[HSE06] Sc₆PTe₃Se₂ [C2/m]: DOS near EF (about ±0.4 eV) = 0.346 states/eV per atom